Calculated properties

Q: What does optB86b-vdW give for an antiparallel bilayer of SnSe2 sliding from AbC AcB to AbC BaC stacking (at -2% biaxial strain, sites lettered from the bottom, anions in capitals) (remark: the same calculation in r2SCAN+rVV10 missed its lab check; sensitive to the choice of valence shells)?
A: The shear domain wall width (Frenkel-Kontorova model) is 3.36 nm.

Task: estimate the optB86b-vdW result for 2L α-In2Se3 (tetrahedral sides outward, AbBcA/BaCcB → AbBcA/CbAaC sliding) (biaxial strain ε = -1%, site order: bottom to top, uppercase = anion) (remark: the same calculation in r2SCAN+rVV10 missed its lab check; a layer's own planes slip at some shifts, so it may keep its form only by symmetry; sensitive to the choice of valence shells).
Answer: shear domain wall width (Frenkel-Kontorova model) 3.26 nm

Task: estimate the rev-vdW-DF2 result for R-type 2L-BN in a sliding-induced stacking transition from Ab Bc to Ab Ca (biaxial strain ε = +4%, site order: bottom to top, uppercase = anion) (remark: the same calculation in r2SCAN+rVV10 missed its lab check; sensitive to the choice of valence shells).
Answer: shear domain wall width (Frenkel-Kontorova model) 6.41 nm

Q: What does LDA give for a 180°-twisted (antiparallel) HfS2 bilayer whose stacking slides from AbC AcB to AbC BaC (site order: bottom to top, uppercase = anion) (remark: the same calculation in r2SCAN+rVV10 missed its lab check)?
A: The shear domain wall width (Frenkel-Kontorova model) is 4.97 nm.

Q: What does LDA give for parallel-stacked bilayer MoS2 along the AbA BcB → AbA CaC sliding path (1 GPa out-of-plane compression, bottom-to-top site notation, anions capitalized) (remark: the same calculation in r2SCAN+rVV10 missed its lab check)?
A: The shear domain wall width (Frenkel-Kontorova model) is 2.99 nm.